{"compound": "reaction Cu(hfac)2(g) + 2 AlH3(N(CH3)3)(g) → Cu(s) + 2 AlH2(hfac)(g) + 2 N(CH3)3(g) + H2(g)", "system": "hfac: hexafluoroacetylacetonate", "method": "optB88-vdW//rev-vdW-DF2", "remark": "this method missed its lab check, putting depositions too far uphill", "electronic energy change of the reaction, ΔE [eV]": -2.86, "Gibbs reaction energy at 200 °C, all gases at 1 bar each [eV]": -4.37, "Gibbs reaction energy at 300 °C, all gases at 1 bar each [eV]": -4.66, "Gibbs reaction energy at 400 °C, all gases at 1 bar each [eV]": -4.94}
{"compound": "Rh atom inserted into amorphous GeSe", "system": "charge +3, mean over cells' lowest sites", "method": "r2SCAN", "remark": "this method missed its lab check; a learned potential made the glass", "NN distance around Rh [Å]": 2.35}
{"compound": "As vacancy near the Al2O3/In-terminated InAs(001) interface", "system": "2.0 Å into the InAs from interface 1, the upper cation-terminated (001) face of InAs against Al2O3, at a site bonded to 4 In", "method": "HSE06", "remark": "one site in one model; shallow levels aren't counted; a nearby site is lower; a lower state of another sort isn't counted; includes a wider rearrangement of the stack; the defect moves or rebonds away from this site", "stable charge state q at E_F = E_V (InAs) [e]": 3, "charge state with the lowest formation energy for E_F at the CBM of InAs [e]": 1}
{"compound": "chlorine-terminated silicon (111) with one chlorine atom on each outermost silicon atom", "system": "Si atom (in SiH3; bonded to 3 H, and to Cl of the surface) of reacted Si2H6 (split into SiH3 (on Si) and ClH3Si (with Cl from the slab, with no bond to the surface)), coverage 0.87 per nm²", "method": "r2SCAN ΔSCF on r2SCAN+rVV10 geometries", "remark": "its lab check passed, but had no case like this; other products may be lower", "Si 2p3/2 core-level binding energy (CLBE, from the surface's pre-adsorption vacuum level, aligned to one measured peak) [eV]": 107.02, "E_B(Si 2p3/2) − E_B(substrate Si 2p3/2) [eV]": 1.95, "initial-state component of the Si 2p3/2 binding energy shift with respect to the substrate line [eV]": -0.28, "final-state term of ΔE_B(Si 2p3/2) relative to the substrate peak [eV]": 2.23}
{"compound": "m-hafnium dioxide", "system": "Ba replacing Hf neighboring W replacing Hf (Ba_Hf–W_Hf), in its lowest form at each charge", "method": "HSE06", "remark": "the supercell may bias an open shell's anisotropy; not checked against measurements", "lowest eigenvalue of the elastic dipole tensor in charge state -1, with the Fermi level at the VBM (positive for lattice expansion) [eV]": 15.9, "P_2 (principal elastic dipole components ordered P_1 ≤ P_2 ≤ P_3, positive = expansive), q = -1, E_F = E_VBM [eV]": 22.7, "P_max(q = -1, E_F = E_VBM), largest eigenvalue of the elastic dipole tensor (positive = expansion) [eV]": 40.2}
{"compound": "the aqueous cleavage of the Ta-O bond of TaO(OH)2-OTaO(OH)2 (a cluster model of Ta2O5) by two HF", "system": "3 further explicit waters, etchant at 1 mol/L, its parts already together, a path on which the metal first binds the new group", "method": "ωB97M-V/C-PCM//B3LYP-D4", "remark": "this method missed its lab check; includes the metal's uptake of water; the metal may hold too few waters; forms with a further bridge, which can be much lower, were left out", "ΔG of INT3 vs. separated reactants (bond intact, new ligand other than H2O on the metal, 25 °C) [kJ/mol]": -201.2}
{"compound": "Ru atom inserted into amorphous GeSe", "system": "charge +3, Fermi level at mid-gap, mean over cells' lowest sites", "method": "HSE06 on r2SCAN geometries", "remark": "not checked against measurements; a learned potential made the glass; charge or spin leaves the guest in some cells; an electronic state is unsure", "insertion energy relative to an isolated Ru atom [eV]": -5.11}
{"compound": "GaN(10-10), with one NH2 on each top Ga and one H on each top N", "system": "O atom (bonded to N and Ga of the surface; accepting an H bond from N) of reacted atomic O (turned into H2NO (with NH2 from the slab, on Ga)), coverage 1.01 per nm²", "method": "PBEsol ΔSCF on r2SCAN+rVV10 geometries", "remark": "its lab check passed, but had no case like this; other products may be lower", "O 1s core-level binding energy (CLBE, from the surface's pre-adsorption vacuum level, aligned to one measured peak) [eV]": 535.83}
{"compound": "Br:CdSe in the wurtzite (P6₃mc) structure at [Br] = 4.9×10²⁰ cm⁻³, i.e. 2.78% of the Se sites", "system": "periodic array of neutral dopants, at the undoped r2SCAN+rVV10 lattice, no spin-orbit coupling", "method": "TASK on r2SCAN geometries", "remark": "not checked against measurements", "cell volume times rms matrix element of the dopant potential between conduction states separated by 0.45 Å⁻¹ and lying 0.98 eV from the band edge [eV Å³]": 49}
{"compound": "O vacancy decorated with 2 F atoms near the (001) interface of monoclinic HfO2 on amorphous SiO2", "system": "5.9 Å into the monoclinic HfO2 from interface 1", "method": "HISS", "remark": "one site in one model; shallow levels aren't counted; its depth differs with its charge", "equilibrium defect charge state for E_F at the monoclinic HfO2 VBM [e]": 2, "q_stable (E_F at CBM of m-HfO2) [e]": -2}
{"compound": "Ge dangling bond back-bonded to three Ge atoms near the HfO2/Ge(001) interface", "system": "0.6 Å into the Ge from interface 1, the upper (001) face of Ge against HfO2, total charge 0, reaction: Ge-H → H in one of that atom's back bonds", "method": "r2SCAN", "remark": "one path at one site in one model; the bonds that change differ from those named; the reactants have a lower arrangement; not checked against measurements", "energy of the initial state relative to the neutral passivated site alone [eV]": 0.08}
{"compound": "wurtzite aluminium nitride", "space_group": "P6_3mc", "system": "Ga replacing Al neighboring O replacing N (Ga_Al–O_N), charge 0, spin 1/2, about Cs symmetry, nucleus: Al with 4 N at 1.89 to 1.90 Å, 5.34 Å from the atom with the most spin, mean of 2 alike", "method": "HSE06", "remark": "this charge is never the stable one; the isotropic part lacks core polarization", "aluminum-27 A-tensor principal value closest to zero [MHz]": 6.80, "aluminum-27 A-tensor principal value ranked second by magnitude [MHz]": 7.01, "largest-magnitude principal component of A(²⁷Al) [MHz]": 8.09}